Calculated properties

Compound & Space group & Method & Energy of formation [eV per atom] \\
\hline
Bi4Y3InO12 & P1 & MACE-MPA-0 (machine-learned potential) & -2.27 \\